1. the aqueous cleavage of the Ge-Ge bond of GeH2(OH)-GeH3 (a cluster model of germanium) by F⁻, 3 further explicit waters, etchant at 1 mol/L, an alternative to the lowest path found, associative path: r²SCAN-D4/SMD//B3LYP-D4 (remark: this method missed its lab check; rough, as a constrained structure stands in for a saddle; ωB97M-V's barriers for Ge and SiGe are far above those from measured etch rates) Gibbs energy barrier at 25 °C (largest rise from the reactants or any minimum reached first) 109.5 kJ/mol
2. Si–N bond cleavage in Si(NH₂)₂F-NH₂ (silicon nitride cluster model) via acid hydrolysis with aqueous H₃O⁺, plus 3 explicit H2O, etchant conc. 1 M, proceeding associatively: PBE0-D3(BJ)/SMD//B3LYP-D4 (remark: this method missed its lab check; ωB97M-V's Si-N barriers are far below those from measured etch rates) Gibbs energy barrier at 25 °C (largest rise from the reactants or any minimum reached first, even off the path) 45.8 kJ/mol, log10 of the Eyring rate per bond in s⁻¹ (25 °C, 1 mol/L of etchant) 4.8
3. aqueous cleavage of the Si-O bond of Si(OH)2-O in the ring Si(OH)2O(Si(OH)2O) (a cluster model of strained SiO2) by acid hydrolysis with H3O⁺, plus 3 explicit H2O, etchant conc. 1 M, proceeding associatively: ωB97M-V/SMD//B3LYP-D4 (remark: this method missed its lab check; the vibrations don't confirm a saddle; probably too high, as the hydronium must stay beside the bond) Gibbs energy barrier at 25 °C (largest rise from the reactants or any minimum reached first) 44.8 kJ/mol, log10 of the Eyring rate per bond in s⁻¹ (25 °C, 1 mol/L of etchant) 4.9, log10 of the second-order Eyring rate constant per bond in L mol⁻¹ s⁻¹ (25 °C, dilute limit) 4.9
4. breaking of the W-O bond in a cluster model of WO₃, WO₂(OH)-OWO₂OH, on reaction with H₂SO₄ in the aqueous phase, alternative to the lowest reaction path found, bond from metal to entering group formed first, 3 extra explicit waters, c(etchant) = 1 mol/L, etchant fragments already together: PBE0-D3(BJ)/SMD//B3LYP-D4 (remark: this method missed its lab check; rough, as a constrained structure stands in for a saddle; the metal has fewer neighbors than in many solids, so may react far more easily than its film; the metal may hold too few waters; ωB97M-V's barriers on metals are below measured ones; forms with a further bridge, which can be much lower, were left out) Gibbs energy barrier at 25 °C (largest rise from the reactants or any minimum reached first) 47.9 kJ/mol
5. the aqueous cleavage of the Si-Si bond of Si(SiH3)2(OH)-SiH3 (a cluster model of silicon) by water (helped by ethylenediamine), 3 further explicit waters, etchant at 1 mol/L, associative path: ωB97M-V/SMD//B3LYP-D4 (remark: this method missed its lab check) Gibbs energy barrier at 25 °C (largest rise from the reactants or any minimum reached first) 44.7 kJ/mol, log10 of the Eyring rate per bond in s⁻¹ (25 °C, 1 mol/L of etchant) 5.0, log10 of the second-order Eyring rate constant per bond in L mol⁻¹ s⁻¹ (25 °C, dilute limit) 5.0
6. the aqueous oxidation of the Ge-Si bond of Ge(OSiH3)3-SiH3 (a cluster model of SiGe under its native oxide) by HO2⁻, 3 further explicit waters, etchant at 1 mol/L, an alternative to the lowest path found, multistep oxidation: ωB97M-V/C-PCM//B3LYP-D4 (remark: this method missed its lab check; rough, as a constrained structure stands in for a saddle; the vibrations don't confirm a saddle; ωB97M-V's barriers for Ge and SiGe are far above those from measured etch rates) Gibbs energy barrier at 25 °C (largest rise from the reactants or any minimum reached first) 78.4 kJ/mol
7. the aqueous cleavage of the Si-Si bond of SiH(OH)-SiH2 in the ring SiH(OH)(SiH2)4 (a cluster model of amorphous silicon) by water, 3 further explicit waters, in pure water, direct path with no adduct: ωB97M-V/C-PCM//B3LYP-D4 (remark: this method missed its lab check) Gibbs energy barrier at 25 °C (largest rise from the reactants or any minimum reached first) 94.9 kJ/mol, log10 of the Eyring rate per bond in s⁻¹ (25 °C, in pure water) -3.8
8. cleavage of the B–O bond in the borosilicate glass model cluster B(OH)₂-OSi(OH)₃ by aqueous NH₃, microsolvated by 3 extra waters, 1 mol/L etchant, associative route, not the most favorable path found: LC-ωPBE-D3(BJ)/SMD//B3LYP-D4 (remark: this method missed its lab check) Gibbs energy barrier at 25 °C (largest rise from the reactants or any minimum reached first) 102.1 kJ/mol